Li2LaBiSe4 (P2/m), Cl substituting for Se (next to 2 Bi, 1 La and 3 Li), 1 in 16
functional: r2SCAN meta-GGA
lattice constant a: 7.001 Å
lattice constant b: 4.266 Å
lattice constant c: 7.259 Å
mean distance from the doped site to its 6 nearest neighbours: 3.030 Å
change in volume per atom: 0.987 %

rhombohedral Hf2ZrS3Se3 (No. 146), vanadium replacing Zr, 1 out of 4
functional: HSE06 hybrid DFT
calculated gap between filled and empty levels: 0.871 eV
net spin moment of the cell: 1 μB
largest spin moment on one atom: 1.129 μB

trigonal MgCd2Se2Te (No. 156)
functional: WC
remark: doubtful: it includes the strain energy of another functional's geometry
formation energy: -0.70 eV per atom

tetragonal ordered Mn3Ge0.5Si0.5 (No. 123), Ge_Mn^0 defect (next to 8 Mn and 4 Si), 32-atom supercell
functional: r2SCAN meta-GGA
remark: doubtful: the cells may be in different spin or electronic states, so their differences needn't come from the stated change
mean outward shift of the defect site's first shell of neighbours: 0.006 Å
largest shift of a host atom: 0.127 Å